Simulation summary

r2SCAN+D3(BJ) run on tetragonal GaAl2P3 (I-4m2, #119), (100) slab, slab thickness = 7.8 Å (remark: doubtful: it includes the strain energy of another functional's geometry) finished: surface energy = 1.1 J/m2
PBEsol run on cubic Cs2PbSnCl6 (Fm-3m, #225) finished: hole mass (harmonic mean over directions) = 0.113 m_e
PBE run on orthorhombic Hf2TiCN2 (Imm2, #44), (010) slab, slab thickness = 4.5 Å finished: mean distance to the nearest neighbour = 2.162 Å, distance between the film's outermost nuclei = 2.388 Å, shortest distance between two atoms = 2.133 Å
AM05 run on B2 ruthenium monoaluminide, (110) slab, slab thickness = 4.2 Å finished: surface energy = 2.8 J/m2
LDA run on monoclinic MnFeCl4 (C2/m, #12) finished: density of states within about 0.2 eV of the Fermi level = 0.767 states/eV per atom, spin polarisation near the Fermi level = -97.90 %, largest spin moment on one atom = 4.485 μB
PBE run on cubic CsKB6H6 (F-43m, #216) finished: electron effective mass = 0.84 m_e
SCAN run on Al3As2Sb (P3m1), Te substituting for As (site 1 of 2), 1 in 8 finished: calculated widest gap near the Fermi level = 0.811 eV, calculated gap between filled and empty levels = 0.000 eV
r2SCAN+D3(BJ) run on hexagonal MoSSe (P-6m2, #187), neutral sulfur-on-molybdenum antisite (next to 6 Se), 24-atom supercell (remark: doubtful: the moment doesn't fit the electron count, so bands are partly filled on this k-mesh) finished: calculated gap between filled and empty levels = 0.000 eV
PBE run on Ba2ZrHfO6 (P4/mmm), neutral O vacancy (next to 2 Zr), 30-atom cell, from the pure elements finished: formation energy = 6.5 eV
PBEsol run on monoclinic ordered Ga0.75Al0.25N (Cm, #8), neutral gallium monovacancy (site 2 of 3), 32-atom supercell finished: calculated gap between filled and empty levels = 0.000 eV
WC run on trigonal SnSi2Ge3 (P3m1, #156), (11-20) slab, hydrogen-terminated film, 6.1 Å thick (remark: doubtful: it includes the strain energy of another functional's geometry) finished: surface energy relative to the bulk and H2 molecules = 0.139 J/m²
PBEsol run on tetragonal LaSbTe (P4/nmm, #129) (remark: doubtful) finished: density of states within about 0.2 eV of the Fermi level = 0.174 states/eV per atom